First-principles data

When a tin dopant on a hafnium site next to a tantalum dopant on a hafnium site in monoclinic hafnia in #14 is calculated with r2SCAN (remark: some electrons of Sn_Hf–Ta_Hf(-2) may be the host's own), the binding energy (positive if they attract) (Sn_Hf(-2) + Ta_Hf(0) → Sn_Hf–Ta_Hf(-2)) is 0.19 eV.